Q: What does r²SCAN give for Ni6Co2CuIn6 in R-3?
A: The mass per unit volume is 8.550 g/cm3, the average nearest-neighbor distance ⟨dNN⟩ is 2.506 Å, the lattice parameter a is 7.158 Å, the length of lattice vector c is 16.05 Å, the average distance d_avg from Cu to the 6 nearest atoms is 2.548 Å and the average distance d_avg from Co to the 6 nearest atoms is 2.468 Å.

Q: What does r²SCAN give for monoclinic Pt3Al4 in C2/m?
A: The mass per unit volume is 10.63 g/cm3, the average nearest-neighbor distance ⟨dNN⟩ is 2.526 Å and the average distance d_avg from Pt to the 11 nearest atoms is 2.721 Å.

Task: estimate the r²SCAN result for cubic Ti4CO3 in Pm-3m.
Answer: mass per unit volume 5.322 g/cm3, average nearest-neighbor distance ⟨dNN⟩ 2.141 Å, lattice parameter a 4.281 Å, average distance d_avg from C to the 6 nearest atoms 2.141 Å and average distance d_avg from O to the 6 nearest atoms 2.141 Å

Task: estimate the r²SCAN result for Hf2MnO3 in P-62c.
Answer: mass per unit volume 10.53 g/cm3, average nearest-neighbor distance ⟨dNN⟩ 2.125 Å, lattice parameter a 5.197 Å, length of lattice vector c 6.203 Å, average distance d_avg from Hf to the 3 nearest atoms 2.149 Å and average distance d_avg from Mn to the 3 nearest atoms 2.219 Å

Task: estimate the r²SCAN result for orthorhombic TiNiPdSiGe in Imm2.
Answer: mass per unit volume 7.157 g/cm3, average nearest-neighbor distance ⟨dNN⟩ 2.400 Å, average distance d_avg from Ni to the 8 nearest atoms 2.526 Å and average distance d_avg from Pd to the 8 nearest atoms 2.518 Å

Task: estimate the GGA-PBEsol result for tetragonal Sn2ZrTiO6 in I4mm.
Answer: mass per unit volume 5.838 g/cm3, average nearest-neighbor distance ⟨dNN⟩ 2.001 Å, lattice parameter a 5.561 Å, length of lattice vector c 8.690 Å and average distance from Ti to the nearest atom 1.763 Å

Task: estimate the r²SCAN+D3(BJ) result for monoclinic PtSnS4 in C2/m.
Answer: mass per unit volume 5.878 g/cm3, average nearest-neighbor distance ⟨dNN⟩ 2.420 Å and average distance d_avg from Pt to the 6 nearest atoms 2.396 Å

Task: estimate the r²SCAN result for CsTlTcFCl5 in Imm2.
Answer: mass per unit volume 4.264 g/cm3, average nearest-neighbor distance ⟨dNN⟩ 2.504 Å, lattice parameter a 7.009 Å, unit-cell parameter b 7.259 Å, length of lattice vector c 9.665 Å and average distance d_avg from Cs to the 12 nearest atoms 3.528 Å

Q: What does r²SCAN give for orthorhombic SrCa3Sc2Ag8Ge6 in Fmm2?
A: The mass per unit volume is 6.185 g/cm3, the average nearest-neighbor distance ⟨dNN⟩ is 2.745 Å, the lattice parameter a is 8.396 Å, the unit-cell parameter b is 8.460 Å, the length of lattice vector c is 24.14 Å and the average distance d_avg from Ca to the 12 nearest atoms is 3.301 Å.

Q: What does HSE give for BaSr3Ni2H8 in Amm2?
A: The mass per unit volume is 4.122 g/cm3, the average nearest-neighbor distance ⟨dNN⟩ is 2.050 Å, the lattice parameter a is 5.438 Å, the unit-cell parameter b is 5.436 Å, the length of lattice vector c is 14.33 Å and the average distance d_avg from Sr to the 8 nearest atoms is 2.594 Å.

Task: estimate the HSE06+D3 result for monoclinic AlIn4GaSe6 in Cm.
Answer: mass per unit volume 5.016 g/cm3, average nearest-neighbor distance ⟨dNN⟩ 2.543 Å, lattice parameter a 20.48 Å, unit-cell parameter b 3.929 Å, length of lattice vector c 8.795 Å and conventional unit-cell parameter β 105.6 deg

Q: What does r²SCAN give for monoclinic BaAg2GeSe3S in Cm?
A: The mass per unit volume is 5.528 g/cm3, the average nearest-neighbor distance ⟨dNN⟩ is 2.508 Å, the lattice parameter a is 8.356 Å, the unit-cell parameter b is 10.04 Å, the length of lattice vector c is 6.469 Å and the conventional unit-cell parameter β is 129.7 deg.

Task: estimate the r²SCAN+D3(BJ) result for triclinic In2SeS in P1.
Answer: mass per unit volume 5.570 g/cm3, average nearest-neighbor distance ⟨dNN⟩ 2.591 Å, average distance d_avg from Se to the 3 nearest atoms 2.673 Å and average distance d_avg from S to the 3 nearest atoms 2.571 Å

Q: What does HSE give for monoclinic K2SrZn2Se3S in Cm?
A: The mass per unit volume is 3.640 g/cm3, the average nearest-neighbor distance ⟨dNN⟩ is 2.710 Å, the lattice parameter a is 16.25 Å, the unit-cell parameter b is 4.164 Å, the length of lattice vector c is 8.449 Å and the conventional unit-cell parameter β is 115.5 deg.

Q: What does r²SCAN give for tetragonal Pd3PtAu2Zn2 in I4mm?
A: The mass per unit volume is 14.28 g/cm3, the average nearest-neighbor distance ⟨dNN⟩ is 2.654 Å, the lattice parameter a is 4.154 Å, the length of lattice vector c is 14.00 Å, the average distance d_avg from Pd to the 13 nearest atoms is 2.817 Å and the average distance d_avg from Pt to the 13 nearest atoms is 2.818 Å.

Task: estimate the r²SCAN result for rhombohedral SrLaBiZrO6 in R3.
Answer: mass per unit volume 6.478 g/cm3, average nearest-neighbor distance ⟨dNN⟩ 2.194 Å, lattice parameter a 6.069 Å, length of lattice vector c 15.01 Å, average distance d_avg from Bi to the 6 nearest atoms 2.420 Å and average distance d_avg from La to the 6 nearest atoms 2.445 Å

Task: estimate the r²SCAN+D3(BJ) result for NbW2S3Se3 in Cm.
Answer: mass per unit volume 7.443 g/cm3, average nearest-neighbor distance ⟨dNN⟩ 2.447 Å, lattice parameter a 12.69 Å, unit-cell parameter b 3.295 Å, length of lattice vector c 9.868 Å and conventional unit-cell parameter β 120.9 deg

Q: What does r²SCAN+D3(BJ) give for monoclinic Nb2MoS5Se in Cm?
A: The mass per unit volume is 5.010 g/cm3, the average nearest-neighbor distance ⟨dNN⟩ is 2.439 Å, the lattice parameter a is 5.733 Å, the unit-cell parameter b is 9.901 Å, the length of lattice vector c is 6.374 Å and the conventional unit-cell parameter β is 107.3 deg.

Q: What does r²SCAN give for cubic Al4PN3 in Pm-3m?
A: The mass per unit volume is 3.634 g/cm3, the average nearest-neighbor distance ⟨dNN⟩ is 2.178 Å, the lattice parameter a is 4.356 Å, the average distance d_avg from N to the 6 nearest atoms is 2.178 Å and the average distance d_avg from P to the 6 nearest atoms is 2.178 Å.

Task: estimate the GGA-PBEsol result for monoclinic Zn4Ga6Al5In in C2/m.
Answer: mass per unit volume 5.750 g/cm3, average nearest-neighbor distance ⟨dNN⟩ 2.771 Å, lattice parameter a 5.785 Å, unit-cell parameter b 16.13 Å, length of lattice vector c 5.761 Å and conventional unit-cell parameter β 93.04 deg

Q: What does GGA-PBEsol give for tetragonal NaGaTe2 in I-42d?
A: The mass per unit volume is 4.373 g/cm3, the average nearest-neighbor distance ⟨dNN⟩ is 2.736 Å, the lattice parameter a is 7.173 Å, the length of lattice vector c is 10.27 Å and the average distance d_avg from Na to the 4 nearest atoms is 3.103 Å.

Q: What does GGA-PBEsol give for orthorhombic Nb3V3Fe2 in Fmmm?
A: The mass per unit volume is 8.158 g/cm3, the average nearest-neighbor distance ⟨dNN⟩ is 2.598 Å, the lattice parameter a is 6.073 Å, the unit-cell parameter b is 8.433 Å, the length of lattice vector c is 8.636 Å and the average distance d_avg from Nb to the 8 nearest atoms is 2.619 Å.

Q: What does HSE06+D3 give for InGaTe5 in Cmc21?
A: The mass per unit volume is 5.727 g/cm3, the average nearest-neighbor distance ⟨dNN⟩ is 2.714 Å, the lattice parameter a is 4.220 Å, the unit-cell parameter b is 16.57 Å, the length of lattice vector c is 13.64 Å and the average distance d_avg from Ga to the 4 nearest atoms is 2.665 Å.

Task: estimate the r²SCAN+D3(BJ) result for orthorhombic Br4I3Cl in Imm2.
Answer: mass per unit volume 4.349 g/cm3, average nearest-neighbor distance ⟨dNN⟩ 2.627 Å, lattice parameter a 6.926 Å, unit-cell parameter b 16.71 Å, length of lattice vector c 4.854 Å and average distance d_avg from Cl to the 2 nearest atoms 2.556 Å

Task: estimate the r²SCAN result for monoclinic Tl2CSe2S in Cc.
Answer: mass per unit volume 6.191 g/cm3, average nearest-neighbor distance ⟨dNN⟩ 2.244 Å, length of lattice vector c 9.610 Å, conventional unit-cell parameter β 117.6 deg, average distance from S to the nearest atom 1.686 Å and average distance from Se to the nearest atom 1.879 Å

Q: What does HSE give for monoclinic Sr4Cd2BiSb3 in Cm?
A: The mass per unit volume is 5.549 g/cm3, the average nearest-neighbor distance ⟨dNN⟩ is 3.091 Å, the lattice parameter a is 18.11 Å, the unit-cell parameter b is 4.802 Å, the length of lattice vector c is 7.912 Å and the conventional unit-cell parameter β is 90.03 deg.

Task: estimate the r²SCAN result for orthorhombic SnGeC2 in Amm2.
Answer: mass per unit volume 4.604 g/cm3, average nearest-neighbor distance ⟨dNN⟩ 1.712 Å, average distance d_avg from Ge to the 2 nearest atoms 2.023 Å and average distance d_avg from Sn to the 2 nearest atoms 2.138 Å

Q: What does HSE give for Ca2ScIn3O8 in Cm?
A: The mass per unit volume is 5.707 g/cm3, the average nearest-neighbor distance ⟨dNN⟩ is 2.148 Å, the lattice parameter a is 10.47 Å, the unit-cell parameter b is 3.174 Å, the length of lattice vector c is 10.46 Å and the conventional unit-cell parameter β is 90.03 deg.

Q: What does r²SCAN+D3(BJ) give for monoclinic ZrSnS4 in Cm?
A: The mass per unit volume is 4.046 g/cm3, the average nearest-neighbor distance ⟨dNN⟩ is 2.553 Å, the lattice parameter a is 24.54 Å, the unit-cell parameter b is 3.654 Å, the length of lattice vector c is 6.413 Å and the conventional unit-cell parameter β is 105.1 deg.

Q: What does r²SCAN give for MgTaVO6 in Cm?
A: The mass per unit volume is 5.571 g/cm3, the average nearest-neighbor distance ⟨dNN⟩ is 1.816 Å, the lattice parameter a is 9.527 Å, the unit-cell parameter b is 3.640 Å, the length of lattice vector c is 6.657 Å and the conventional unit-cell parameter β is 114.6 deg.

Task: estimate the HSE result for cubic Ti4Rh4AsP3 in P-43m.
Answer: mass per unit volume 6.816 g/cm3, average nearest-neighbor distance ⟨dNN⟩ 2.469 Å, lattice parameter a 5.727 Å, average distance d_avg from As to the 4 nearest atoms 2.512 Å and average distance d_avg from P to the 4 nearest atoms 2.469 Å

Task: estimate the r²SCAN result for monoclinic La4Pd4ZnSn3 in Pm.
Answer: mass per unit volume 8.128 g/cm3, average nearest-neighbor distance ⟨dNN⟩ 2.834 Å, lattice parameter a 7.621 Å, unit-cell parameter b 4.736 Å, length of lattice vector c 7.953 Å and conventional unit-cell parameter β 93.23 deg